formula  space group  system  theory  result  experiment
magnesium thallium cobalt fluoride MgTl2CoF6  #225  Cu-on-Co substitution, sublattice concentration 1/4  r2SCAN meta-GGA  cell parameter a 8.201 angstrom; ⟨dNN⟩ (dopant site, 6-fold coordination) 2.115 angstrom; volume change per atom 0.135 %  -
In4AlP4As  #119  -  r2SCAN meta-GGA  cell parameter a 4.140 angstrom; unit cell dimension c 29.30 angstrom  -
SnGeO3  #63  -  rev-vdW-DF2  cell parameter a 2.940 angstrom; b 11.32 angstrom; unit cell dimension c 7.570 angstrom; crystallographic density Dx 6.306 g/cm^3; average nearest-neighbor distance 2.015 angstrom; average distance d_avg from Ge to the 6 nearest atoms 1.949 angstrom  -
SrMo6Se8  R-3  -  r2SCAN meta-GGA  cell parameter a 9.654 angstrom; unit cell dimension c 12.14 angstrom  a = 9.51, c = 12.07 Å (rhombohedral, hexagonal axes)
SnGe3S2Te2  Pm  -  r2SCAN meta-GGA  cell parameter a 6.200 angstrom; b 4.031 angstrom; unit cell dimension c 8.819 angstrom  -
Sn3SiO8  C222  -  r2SCAN meta-GGA  cell parameter a 5.469 angstrom; b 9.745 angstrom; unit cell dimension c 5.500 angstrom; crystallographic density Dx 5.803 g/cm^3; average nearest-neighbor distance 1.902 angstrom; ⟨dNN⟩ for O 1.876 angstrom  -
YHf2N3  C2/m  C substituting for N (site 1 of 2), 1 in 15  r2SCAN meta-GGA  cell parameter a 5.692 angstrom; b 9.862 angstrom; unit cell dimension c 3.264 angstrom; ⟨dNN⟩ (dopant site, 6-fold coordination) 2.301 angstrom; volume change per atom 0.685 %  -
ZrPd6Bi intermetallic  #123  Pb-on-Bi substitution, sublattice concentration 1/4  r2SCAN meta-GGA  cell parameter a 4.039 angstrom; unit cell dimension c 8.134 angstrom; ⟨dNN⟩ (dopant site, 12-fold coordination) 2.901 angstrom; volume change per atom -0.310 %  -